Simulation summary

Q: What does GGA-PBEsol give for VCa2O4 (space group Fd-3m, cubic)?
A: The V/N is 13.0 A^3/atom.